Within r2SCAN with HSE06 band edges, As vacancy in Ca4AsPO (I4mm) (remark: further charges may be stable) is found to have a zero phonon line (electron capture at charge +2) of 1.07 eV, a relaxation energy (electron capture at charge +2) of 0.40 eV, a mean phonon energy (electron capture at charge +2) of 32 meV, a lower bound on the Huang Rhys factor (electron capture at charge +2) of 12.6, a classical barrier to nonradiative capture (electron capture at charge +2) of 0.28 eV and an emission peak if radiative (electron capture at charge +2) of 0.67 eV.

Na on Cd's site in Na6CdCl8 (Fm-3m) was studied in r2SCAN with HSE06 band edges (remark: further charges may be stable), where its zero phonon line (electron capture at charge 0) equals 3.80 eV, its relaxation energy (electron capture at charge 0) equals 1.82 eV, its mean phonon energy (electron capture at charge 0) equals 26 meV, its lower bound on the Huang Rhys factor (electron capture at charge 0) equals 71.3, its classical barrier to nonradiative capture (electron capture at charge 0) equals 0.53 eV and its emission peak if radiative (electron capture at charge 0) equals 1.97 eV.

Within r2SCAN with HSE06 band edges, F substituting for O (F_O) in AlGeO3 (P-31m) (remark: further charges may be stable) is found to have a zero phonon line (hole capture at charge -1) of 3.30 eV, a relaxation energy (hole capture at charge -1) of 1.10 eV, a mean phonon energy (hole capture at charge -1) of 62 meV, a lower bound on the Huang Rhys factor (hole capture at charge -1) of 17.9, a classical barrier to nonradiative capture (hole capture at charge -1) of 1.09 eV and an emission peak if radiative (hole capture at charge -1) of 2.19 eV.

Ni substituting for Cu (Ni_Cu) in CuBiO2 (P2_1/m) was studied in r2SCAN+rVV10 with HSE06 band edges, where its zero phonon line (hole capture at charge 0) equals 0.92 eV, its relaxation energy (hole capture at charge 0) equals 0.47 eV, its mean phonon energy (hole capture at charge 0) equals 25 meV, its lower bound on the Huang Rhys factor (hole capture at charge 0) equals 18.7, its classical barrier to nonradiative capture (hole capture at charge 0) equals 0.11 eV and its emission peak if radiative (hole capture at charge 0) equals 0.45 eV.

A N-on-Zn antisite defect (N_Zn) in wurtzite-derived WZn3N4 (4b (0.25, 0.33, 0.5)) was studied in r2SCAN with HSE06 band edges, where its zero phonon line (electron capture at charge 0) equals 2.26 eV, its relaxation energy (electron capture at charge 0) equals 0.58 eV, its mean phonon energy (electron capture at charge 0) equals 75 meV, its lower bound on the Huang Rhys factor (electron capture at charge 0) equals 7.7, its classical barrier to nonradiative capture (electron capture at charge 0) equals 1.21 eV and its emission peak if radiative (electron capture at charge 0) equals 1.68 eV.

Within r2SCAN with HSE06 band edges, O vacancy in Mg3ZnO4 (Cm) (site 2a at 0.3 0 0.3) (remark: further charges may be stable) is found to have a zero phonon line (hole capture at charge +1) of 2.20 eV, a relaxation energy (hole capture at charge +1) of 1.24 eV, a mean phonon energy (hole capture at charge +1) of 39 meV, a lower bound on the Huang Rhys factor (hole capture at charge +1) of 31.9, a classical barrier to nonradiative capture (hole capture at charge +1) of 0.19 eV and an emission peak if radiative (hole capture at charge +1) of 0.96 eV.

N on I's site in ThNI (P4/nmm) was studied in r2SCAN+rVV10 with HSE06 band edges, where its zero phonon line (hole capture at charge -2) equals 1.96 eV, its relaxation energy (hole capture at charge -2) equals 0.76 eV, its mean phonon energy (hole capture at charge -2) equals 45 meV, its lower bound on the Huang Rhys factor (hole capture at charge -2) equals 17.1, its classical barrier to nonradiative capture (hole capture at charge -2) equals 0.47 eV and its emission peak if radiative (hole capture at charge -2) equals 1.20 eV.

Within r2SCAN+rVV10 with HSE06 band edges, Ba substituting for Cs (Ba_Cs) in CdHoCsTe3 (Cmcm) is found to have a zero phonon line (hole capture at charge -1) of 1.74 eV, a relaxation energy (hole capture at charge -1) of 0.65 eV, a mean phonon energy (hole capture at charge -1) of 12 meV, a lower bound on the Huang Rhys factor (hole capture at charge -1) of 54.6, a classical barrier to nonradiative capture (hole capture at charge -1) of 0.46 eV and an emission peak if radiative (hole capture at charge -1) of 1.09 eV.

Sm on Ag's site in delafossite AgAlO2 (R-3m) was studied in r2SCAN with HSE06 band edges (remark: further charges may be stable), where its zero phonon line (hole capture at charge +1) equals 2.08 eV, its relaxation energy (hole capture at charge +1) equals 0.22 eV, its emission peak if radiative (hole capture at charge +1) equals 1.86 eV and its emission width at 300 K (hole capture at charge +1) equals 0.25 eV.

Within r2SCAN with HSE06 band edges, N vacancy in Ga2AlN3 (Imm2) (site 4d at 0 0.16 0.76) is found to have a zero phonon line (hole capture at charge 0) of 3.17 eV, a relaxation energy (hole capture at charge 0) of 0.69 eV, a mean phonon energy (hole capture at charge 0) of 54 meV, a lower bound on the Huang Rhys factor (hole capture at charge 0) of 12.7, a classical barrier to nonradiative capture (hole capture at charge 0) of 2.25 eV and an emission peak if radiative (hole capture at charge 0) of 2.49 eV.

An In-on-Li antisite defect (In_Li) in In2Li2SiSe6 (Cc) (position 4a, x/a = 0.21, y/b = 0.3, z/c = 0.67) was studied in r2SCAN+rVV10 with HSE06 band edges (remark: further charges may be stable), where its zero phonon line (hole capture at charge +1) equals 1.49 eV, its relaxation energy (hole capture at charge +1) equals 0.51 eV, its mean phonon energy (hole capture at charge +1) equals 19 meV, its lower bound on the Huang Rhys factor (hole capture at charge +1) equals 26.1, its classical barrier to nonradiative capture (hole capture at charge +1) equals 0.48 eV and its emission peak if radiative (hole capture at charge +1) equals 0.98 eV.

An O vacancy (V_O) in MgBa2B6O12 (R-3) (crystallographic site 18f, atomic coordinates (0.05, 0.22, 0.41)) was studied in r2SCAN with HSE06 band edges, where its zero phonon line (hole capture at charge -1) equals 5.81 eV, its relaxation energy (hole capture at charge -1) equals 1.09 eV, its mean phonon energy (hole capture at charge -1) equals 120 meV, its classical barrier to nonradiative capture (hole capture at charge -1) equals 5.14 eV, its emission peak if radiative (hole capture at charge -1) equals 4.73 eV and its emission width at 300 K (hole capture at charge -1) equals 0.86 eV.

Within r2SCAN with HSE06 band edges, a Ti vacancy (V_Ti) in TiZr4Pb5O15 (Cm) (remark: further charges may be stable) is found to have a zero phonon line (electron capture at charge 0) of 2.84 eV, a relaxation energy (electron capture at charge 0) of 1.20 eV, a mean phonon energy (electron capture at charge 0) of 105 meV, a classical barrier to nonradiative capture (electron capture at charge 0) of 0.56 eV, an emission peak if radiative (electron capture at charge 0) of 1.64 eV and an emission width at 300 K (electron capture at charge 0) of 0.85 eV.

Within r2SCAN with HSE06 band edges, Sr on Y's site in Sr6Y2Al4O15 (C2) (remark: further charges may be stable) is found to have a zero phonon line (electron capture at charge 0) of 4.40 eV, a relaxation energy (electron capture at charge 0) of 1.17 eV, a mean phonon energy (electron capture at charge 0) of 56 meV, a lower bound on the Huang Rhys factor (electron capture at charge 0) of 21.0, a classical barrier to nonradiative capture (electron capture at charge 0) of 2.24 eV and an emission peak if radiative (electron capture at charge 0) of 3.24 eV.

N substituting for S (N_S) in PtS2 (R-3m) was studied in r2SCAN+rVV10 with HSE06 band edges, where its zero phonon line (hole capture at charge -1) equals 1.38 eV, its relaxation energy (hole capture at charge -1) equals 0.25 eV, its mean phonon energy (hole capture at charge -1) equals 50 meV, its lower bound on the Huang Rhys factor (hole capture at charge -1) equals 5.0, its classical barrier to nonradiative capture (hole capture at charge -1) equals 1.28 eV and its emission peak if radiative (hole capture at charge -1) equals 1.13 eV.

A Mo vacancy (V_Mo) in Mo3MgS4 (P-1) (Wyckoff 2i, at 0.46 0.1 0.77 in direct coordinates) was studied in r2SCAN with HSE06 band edges (remark: further charges may be stable), where its zero phonon line (electron capture at charge 0) equals 1.06 eV, its relaxation energy (electron capture at charge 0) equals 0.13 eV, its mean phonon energy (electron capture at charge 0) equals 27 meV, its lower bound on the Huang Rhys factor (electron capture at charge 0) equals 4.8, its classical barrier to nonradiative capture (electron capture at charge 0) equals 1.70 eV and its emission peak if radiative (electron capture at charge 0) equals 0.93 eV.